[SCAN] Mg-Zn-Cd compound Mg6ZnCd3 (space group Cm) (remark: doubtful: it includes the strain energy of another functional's geometry): mixing energy relative to Mg3Zn2 and Mg3Cd2 in the Immm structure = 7.233 meV/atom
[SCAN] Mg-Zn-Cd compound Mg6Zn3Cd (space group Cm) (remark: doubtful: it includes the strain energy of another functional's geometry): mixing energy relative to Mg3Zn2 and Mg3Cd2 in the Immm structure = 6.124 meV/atom
[PET-MAD-S 1.6 (machine-learned potential)] Mg-Zn-Cd compound Mg3ZnCd (space group Cm) (remark: doubtful: the cell and its end members may not have kept one structure): mixing energy relative to Mg3Zn2 and Mg3Cd2 in the Immm structure = 9.972 meV/atom